Simulation summary

the study of a defect (r²SCAN, against HSE06's band edges) predicts that the point defect Hᵢ in Al₂Mg₂BaN₄ (Cm, No. 8) has a formation energy of interstitial H⁺ with the Fermi level at the valence band maximum of -0.89 eV and a ΔE_f of the defect at midgap under optimal growth conditions for its formation of 0.78 eV.

the study of a defect (r²SCAN, against HSE06's band edges) predicts that the point defect Hᵢ in RbBa₃N₃Te₃ (P2/m, No. 10) has a formation energy of interstitial H⁺ with the Fermi level at the valence band maximum of 0.76 eV and a ΔE_f of the defect at midgap under optimal growth conditions for its formation of 1.95 eV.